First-principles data

According to scalar-relativistic r2SCAN, an isolated system of one neutral titanium atom and one neutral lanthanum atom (lowest state identified, negative values mean the lanthanum end is negative) has a dipole moment at a separation of 0.3 Å of 0.89 D, a dipole moment at a separation of 0.35 Å of -1.29 D, a dipole moment at a separation of 0.4 Å of 1.45 D, a dipole moment at a separation of 0.45 Å of -0.98 D, a dipole moment at a separation of 0.5 Å of -1.00 D and a dipole moment at a separation of 0.6 Å of -1.44 D.
At the HSE06 ΔSCF on r2SCAN+rVV10 geometries level, a C atom (in C2H5O; bonded to 3 H and C) of reacted EtOH (split into C2H5O (on Hf) and H (on O)) on bare m-HfO2(001) surface (coverage = 0.95/nm2) (remark: its lab check passed, but had no case like this; the surface is metastable, as it has a lower form; other products may be lower) shows an EB(C 1s) (adsorbate-free surface E_vac = 0, calibrated to one experimental line) of 290.29 eV.
At the LAK + a wind-force scattering model level, the hop of a host Al atom into an adjacent Al vacancy in Al8Mo3 (C2/m) (2.71 Å hop between equivalent Al 4i sites (nearest neighbor Al at 2.68 Å), jump vector (0.26, 0, -0.08) in fractional coordinates, β = 101°) (remark: the same calculation in r2SCAN missed its lab check; the scattering model may not suit this case; may be far off, as the crystal has few carriers; its sign is often wrong in transition metals) shows an electron-wind parameter K = ρZ_wind for I ∥ jump vector, counted negative when the wind drives the atom along the electron flow of 4127 uOhm cm.
At the DFT-r2SCAN level, a Ga atom (bonded to 5 O; 3.28 Å from the defect) at interstitial H (charge -1; as H on metal; nearest metals In at 1.9 Å, In at 1.9 Å, Zn at 3.0 Å, Ga at 3.3 Å and In at 3.4 Å) in amorphous In-Ga-Zn oxide (In:Ga:Zn = 2:2:1) (remark: not checked against measurements; a learned potential made the glass; usually not the lowest form at this charge; without the cell's charged background, about 0.2 eV higher per unit of positive charge; with the core hole its sign may differ) shows a Ga 1s XPS binding energy shift (initial-state approximation) referenced to the mean of all Ga sites in the defect-free film of -0.12 eV and a Ga 1s binding energy shift in the initial-state approximation, relative to the same atom without the defect of -0.08 eV.
According to PBEsol on rescaled r2SCAN geometries, a freestanding NW (wire axis ∥ [111], D = 1.33 nm) of IrAl (Pm-3m) (modeled as a periodic Al27Ir27 cell of 54 atoms) (remark: functionals differ widely on its moments; its moments gain little, and may vanish with more k-points) has a density of states at the Fermi level of 0.649 states/(eV atom).
According to DD-r2SCAN, a Cd_{Si} center in Si (lowest formation energy configuration for each q) has a principal value of the isotropic elastic dipole tensor, P, for q = -2 and EF = E_VBM (positive = expansive) of 5.8 eV.
At the ωB97X-D3(BJ) level, the reactant complex of the gas-phase oxidative addition MoCp(CO)(NO) + HI → MoHCpI(CO)(NO) (S = 0) shows an iodine–hydrogen distance for the bond that the reaction cleaves of 1.62 Å, an I-H Mayer bond order (bond broken by the reaction) of 0.93, a r(Mo–I) for the bond made in the reaction of 2.70 Å, a MBO(Mo–I) for the bond formed during the reaction of 0.63, a r(Mo–H) for the bond made in the reaction of 3.54 Å and a MBO(Mo–H) for the bond formed during the reaction of 0.02.
According to DFT-PBEsol, the 180° domain wall on the (31-40) plane in wurtzite InN (IDB* structure, kink-kink separation 3.5 cells, kink-mediated wall motion using the existing kinks, ε_biax = +2% (⊥ polar axis)) (remark: not checked against measurements; one structure has almost no gap) has a domain wall energy of 200.9 mJ/m² and a domain-wall motion barrier per unit wall area of 76.5 mJ/m².
At the PW6B95-D3(BJ)//ωB97X-D3(BJ) (ωB97X-V for some structures) level, the gas-phase oxidative addition of HI to Ru(C6H6) to form RuH(C6H6)I (remark: the same calculation in ωB97M-V missed its lab check on transition metals' reaction enthalpies) shows a heat of reaction ΔH at 298 K of -253.9 kJ mol⁻¹.
At the transition-state theory on r2SCAN+rVV10 level, the reaction O-H* + SiH3Cl → O-SiH3* + HCl on amorphous Al2O3 film surface with an areal OH density of 7.2/nm² (cell footprint 1.11 nm², gas pressure set to 10 Pa) (remark: not checked against measurements; one patch of a glass that a learned potential made; other bonds change too; the slab has a lower form) shows an Ea for desorption of the gaseous product (Arrhenius, 250 °C) of 0.16 eV, a log10 of the product desorption prefactor in s⁻¹ (250 °C) of 14.1 and a log10 k_des (k_des in s⁻¹) for the gaseous product at 250 °C of 12.5.
According to PBE0-D3(BJ)/SMD//B3LYP-D4 with no outer waters, the aqueous conversion of [Hg(OH)(H2O)2]⁺ (distorted T-shaped, singlet) to [Hg(OH)(H2O)]⁺ (linear, singlet) (balanced by liquid water) (remark: not checked against measurements) has a standard Gibbs free energy change at 25 °C of -0.1 kJ mol⁻¹.
According to r2SCAN+rVV10, HCl on θ-TaN(0001) with a full NH layer in place of the next N layer (associative (non-dissociative) adsorption at 1.12 nm⁻²) (remark: an idealized termination; at best metastable, as a reacted form is lower in r2SCAN+rVV10) has a Bader charge on the adsorbate (net, positive for electron loss) of -0.06 e and a ΔΦ_ads of 0.68 eV.
According to PBEsol (partly with r2SCAN force constants) + T-matrix and Boltzmann transport, Nb on C's site in 4H-SiC (P63mc) (4H polytype, quasi-cubic (k) C site, charge +1, Nb relaxed off the site, no free-carrier scattering, 1e20 defects/cm³, 300 K, relaxation-time approximation) (remark: the same calculation in r2SCAN missed its lab check on dopants that give free carriers; the defect's scattering is probably a little low; from a small supercell, whose images affect the defect strongly) has a cut-off frequency below which phonon modes account for 50% of the lattice heat conduction of 2.0 THz and a cutoff phonon mean free path for 50% accumulation of κ_lat of 2100 nm.
At the transition-state theory with Eckart tunneling on CCSD(T)//ωB97X-D3(BJ) level, the gas-phase protolysis WF6 + HCl → WClF5 + HF (remark: the same calculation in ωB97M-V missed its lab check on rates; part of the path wasn't followed, so the barrier may be higher; its basis overbinds saddles with such heavy atoms, so the barrier is probably too low) shows a log₁₀ of the second-order rate constant (cm³ molecule⁻¹ s⁻¹) in the infinite-pressure limit at 100 °C of -28.2, a log₁₀ of the second-order rate constant (cm³ molecule⁻¹ s⁻¹) in the infinite-pressure limit at 200 °C of -24.9, a log₁₀ of the second-order rate constant (cm³ molecule⁻¹ s⁻¹) in the infinite-pressure limit at 300 °C of -22.7 and a log₁₀ of the second-order rate constant (cm³ molecule⁻¹ s⁻¹) in the infinite-pressure limit at 400 °C of -21.2.
At the a collision-limit estimate on r2SCAN-D4//PBE0-D3(BJ) level, the gas-phase reaction ZrCl3(acac) → ZrCl3 + acac (acac: acetylacetonato) (remark: not checked against measurements) shows a log10 of the upper limit to the high-pressure-limit rate constant (s⁻¹) at 200 °C of -34.2, a log10 of the upper limit to the high-pressure-limit rate constant (s⁻¹) at 300 °C of -24.7 and a log10 of the upper limit to the high-pressure-limit rate constant (s⁻¹) at 400 °C of -18.0.
At the DFT-PBEsol level, wurtzite-type AlN containing Si at 18.8% of cation sites and charge-balancing cation vacancies at 6.25% of cation sites (zero stress, one Al36Si9N48 special quasirandom structure (SQS)) (remark: the same calculation in r2SCAN+rVV10 missed its lab check) shows a piezoelectric coupling coefficient kt^2 of 7.9 %.